{"formula": "trigonal TaPt₃S₄Se₄", "sg": "P3m1, no. 156", "xc": "r²SCAN+D3(BJ)", "lattice constant a [angstrom]": 3.582, "lattice parameter c [angstrom]": 22.05}
{"formula": "tetragonal Al₂MoO₆", "sg": "P4₂/mnm, no. 136", "case": "(001) face, 4.3 Å slab", "xc": "r²SCAN", "ionization energy [eV]": 6.09}
{"formula": "trigonal BaLaPd₂Sb₂", "sg": "P-3m1, no. 164", "case": "(11-20) face, 9.1 Å slab", "xc": "MACE-MPA-0 (machine-learned potential)", "γ_surf [J/m²]": 0.78}
{"formula": "CrRh₄", "case": "(110) surface slab, around 13 Å thick, {210} surface in the parent cubic setting, substitutional Ir on the outermost Rh sites", "xc": "r²SCAN", "remark": "doubtful", "computed energy band gap [eV]": 0.00}
{"formula": "Ca5Zn3", "sg": "Fmmm", "case": "Cu substituting for Zn (8-fold site), 1 in 12", "xc": "HSE06", "remark": "doubtful: it includes the strain energy of another functional's geometry", "energy of substitution [eV]": 0.39}
{"formula": "orthorhombic Bi₄S₃Se₃", "sg": "Pmc2₁, no. 26", "case": "(110) face, 7.8 Å slab", "xc": "BEEF-vdW", "computed lowest direct band-gap energy E_dir [eV]": 1.189}
{"formula": "cubic HfTiMoNi", "sg": "F-43m, no. 216", "case": "neutral Mo vacancy (VMo), 32 atoms per supercell, pure elements as reference", "xc": "PBEsol", "ΔEf [eV]": 0.77}
{"formula": "Na3ScBr6", "sg": "P-31c", "case": "(0001) surface, 19.4 Å film", "xc": "HSE12", "ionization energy [eV]": 8.63}
{"formula": "hexagonal CuAuO₂", "sg": "P6₃/mmc, no. 194", "case": "N on the O site (NO), 1 of 16 replaced", "xc": "HSE06", "energy of substitution [eV]": 3.23}
{"formula": "hexagonal PbGe₅Se₆", "sg": "P-62m, no. 189", "xc": "r²SCAN+rVV10", "average DOS within approximately ±0.4 eV of the Fermi level [states/eV per atom]": 0.157}
{"formula": "A15 V3Au", "sg": "Pm-3n", "case": "Zr substituting for V, 1 in 24", "xc": "PBEsol", "average DOS within approximately ±0.4 eV of the Fermi level [states/eV per atom]": 1.358, "spin polarization P close to the Fermi level [%]": 2.67, "total magnetization of the cell [μB]": 3.821, "max. atomic spin moment ms [μB]": 0.248}
{"formula": "monoclinic Ti₂NbGe", "sg": "P2₁/m, no. 11", "xc": "r²SCAN+D3(BJ)-ATM", "average DOS within approximately ±0.4 eV of the Fermi level [states/eV per atom]": 0.766, "mixing energy relative to Ti₃Ge and Nb₃Ge in the Cmcm structure [meV per atom]": 17.01}
{"formula": "rhombohedral V₃PO₇", "sg": "R3m, no. 160", "case": "(11-20) face, 8.0 Å slab", "xc": "PBEsol", "magnetization M [μ_B/atom]": 0.55}
{"formula": "trigonal La₃RhIn₃Si₂", "sg": "P31m, no. 157", "case": "Pb on the In site (PbIn), 1 of 9 replaced", "xc": "r²SCAN", "energy of substitution [eV]": 0.58}
{"formula": "trigonal Mn₂Rh₃Ge", "sg": "P-3m1, no. 164", "case": "(11-20) face, 6.4 Å slab", "xc": "HSE06", "remark": "doubtful: it includes the strain energy of another functional's geometry", "γ_surf [J/m²]": 1.84}
{"formula": "SrGeSe3", "sg": "C2/m", "case": "(001) surface, 14.1 Å film", "xc": "LDA", "remark": "doubtful: it includes the strain energy of another functional's geometry", "γ_surf [J/m²]": 0.31}